At the LDA on r2SCAN+rVV10 geometries level, I41/amd TiO₂ (anatase) as a freestanding (101) slab 6 cation layers thick (2 × 1 lateral supercell, no passivation, In_Ti ×2 and V_O ×1 per 39 Å² cell, dopants in the mid-slab layers) (remark: not checked against measurements) shows a solution energy (taking up bixbyite In2O3 and giving off rutile TiO2) of 1.429 eV per In and an absolute change on doping in the vacuum-level difference between the two faces of 0.02 eV.